Computed values

| compound | space group | case | method | remark | result |
|---|---|---|---|---|---|
| h-boron nitride | P6₃/mmc, hexagonal | Pd_{B} center | r²SCAN+rVV10 | - | Bader charge on Pd for defect charge state q = +1 0.99 e; Bader charge on Pd for defect charge state q = 0 0.82 e; Bader charge on Pd for defect charge state q = -1 0.63 e; Bader charge on Pd for defect charge state q = -2 0.39 e; Bader charge on Pd for defect charge state q = -3 0.13 e |
| Cu3Au-type PtCu₃ | - | - | r²SCAN + Boltzmann transport with electron-phonon scattering | this method missed its lab check on Hall coefficients for a constant mean free path | ordinary low-field Hall coefficient RH at 295 K (negative for electrons) -0.208 ×10⁻¹⁰ m³/C; phonon-limited Hall mobility μH at 295 K 6.6 cm²/(V s) |